DFT results

## TiZrCa₂Si₂O₁₀ (space group #2)
Boltzmann equation in r2SCAN results
off-diagonal fraction κOD/κL at 300 K (BTE, r2SCAN): 18.20 %
κL,max/κL,min at 300 K (r2SCAN, BTE): 1.45
lattice contribution to the thermal conductivity along the least conducting axis at 300 K, calculated by solving the BTE with the r²SCAN functional: 2.60 W/mK
r2SCAN average phonon linewidth-to-frequency ratio at 300 K: 3.1 %
directionally averaged lattice thermal conductivity κL at 300 K from the r2SCAN phonon BTE: 3.29 W/mK

## calcium monophosphide (CaP) (space group #189)
Boltzmann equation in r2SCAN results
off-diagonal fraction κOD/κL at 300 K (BTE, r2SCAN): 4.00 %
κL,max/κL,min at 300 K (r2SCAN, BTE): 1.07
lattice contribution to the thermal conductivity along the least conducting axis at 300 K, calculated by solving the BTE with the r²SCAN functional: 8.36 W/mK
average phonon linewidth-to-frequency ratio at 300 K from the Boltzmann transport equation with r2SCAN: 1.10 %
directionally averaged lattice thermal conductivity κL at 300 K from the r2SCAN phonon BTE: 8.56 W/mK
average lattice thermal conductivity at 300 K for a grain size of 50 nm (r2SCAN): 5.1 W/mK

## GaScS₃ (space group #36)
Boltzmann equation in r2SCAN+rVV10 results
off-diagonal fraction κOD/κL at 300 K (BTE, r2SCAN): 1.66 %
κL,max/κL,min at 300 K (r2SCAN, BTE): 8.68
lattice contribution to the thermal conductivity along the least conducting axis at 300 K, calculated by solving the BTE with the r²SCAN functional: 1.54 W/mK
average phonon linewidth-to-frequency ratio at 300 K from the Boltzmann transport equation with r2SCAN: 1.53 %
directionally averaged lattice thermal conductivity κL at 300 K from the r2SCAN phonon BTE: 7.95 W/mK

## xenotime-type lutetium arsenate
Boltzmann equation in r2SCAN results
off-diagonal fraction κOD/κL at 300 K (BTE, r2SCAN): 2.99 %
κL,max/κL,min at 300 K (r2SCAN, BTE): 1.28
r2SCAN phonon thermal conductivity κph in the direction of poorest heat conduction at 300 K: 9.74 W/mK
average phonon linewidth-to-frequency ratio at 300 K from the Boltzmann transport equation with r2SCAN: 1.39 %
directionally averaged lattice thermal conductivity κL at 300 K from the r2SCAN phonon BTE: 10.65 W/mK

## AcAs (space group Fm-3m)
Boltzmann equation in r2SCAN results
off-diagonal fraction κOD/κL at 300 K (BTE, r2SCAN): 0.31 %
κL,max/κL,min at 300 K (r2SCAN, BTE): 1.00
lattice contribution to the thermal conductivity along the least conducting axis at 300 K, calculated by solving the BTE with the r²SCAN functional: 10.16 W/mK
average phonon linewidth-to-frequency ratio at 300 K from the Boltzmann transport equation with r2SCAN: 0.81 %
directionally averaged lattice thermal conductivity κL at 300 K from the r2SCAN phonon BTE: 10.16 W/mK

## AlMgBO₄ (space group #62)
Boltzmann equation in r2SCAN results
off-diagonal fraction κOD/κL at 300 K (BTE, r2SCAN): 2.90 %
κL,max/κL,min at 300 K (r2SCAN, BTE): 1.98
lattice contribution to the thermal conductivity along the least conducting axis at 300 K, calculated by solving the BTE with the r²SCAN functional: 11.84 W/mK
average phonon linewidth-to-frequency ratio at 300 K from the Boltzmann transport equation with r2SCAN: 0.95 %
orientationally averaged κ_lat at 300 K from r2SCAN: 19.04 W/mK

## ordered In₁.₇₅Ga₀.₂₅O₃ (space group #15)
Boltzmann equation in r2SCAN results
off-diagonal fraction κOD/κL at 300 K (BTE, r2SCAN): 8.72 %
κL,max/κL,min at 300 K (r2SCAN, BTE): 1.11
lattice contribution to the thermal conductivity along the least conducting axis at 300 K, calculated by solving the BTE with the r²SCAN functional: 8.71 W/mK
average phonon linewidth-to-frequency ratio at 300 K from the Boltzmann transport equation with r2SCAN: 1.97 %
orientationally averaged κ_lat at 300 K from r2SCAN: 9.12 W/mK

## germanium diselenide (GeSe₂) (space group #166)
Boltzmann equation in r2SCAN+rVV10 results
off-diagonal fraction κOD/κL at 300 K (BTE, r2SCAN): 3.45 %
average phonon linewidth-to-frequency ratio at 300 K from the Boltzmann transport equation with r2SCAN: 2.42 %